DFT results

r2SCAN+rVV10 gives C28H28CoN2O12 in P-1 a magnetic moment per atom of 0.04 μB/atom. r²SCAN gives AlAcCaS<sub>4</sub> in P2<sub>1</sub>/m, #11 a convex hull distance ΔE<sub>hull</sub> of 48 meV/atom, a cohesive energy of 5.05 eV atom⁻¹, a mass per unit volume of 4.11 g cm⁻³ and a formation energy E<sub>f</sub> calculated with spin–orbit coupling (SOC) of -2.048 eV atom⁻¹. r2SCAN shifted to the HSE06 gap predicts that VLaO<sub>4</sub> in P4/nbm, #125 has a n<sub>⊥c</sub> (λ = 589 nm) of 2.17 and a n<sub>c</sub>(589 nm) of 2.29. r²SCAN gives Fe<sub>3</sub>Mn<sub>3</sub>Si<sub>2</sub> in R3m, #160 a V/N of 11.9 Å3/atom. HSE06 predicts that FeCeF<sub>6</sub> in Fm-3m, #225 has a computed E<sub>g</sub> of 2.11 eV. r²SCAN gives MnMg<sub>3</sub>S<sub>4</sub> in P-43m, #215 an electron effective mass of 1.30 mₑ. r2SCAN+rVV10 predicts that TlCsO in C2/m, #12 has an effective electron mass at 19° to the c direction of 0.32 mₑ, an electron effective mass along the b axis of 0.45 mₑ and an electron mass in a direction 19° away from the perpendicular to the b–c plane of 0.54 mₑ. r²SCAN predicts that Cr5SnS8 in Cm has a N(E<sub>F</sub>) with SOC of 0.18 per eV per atom.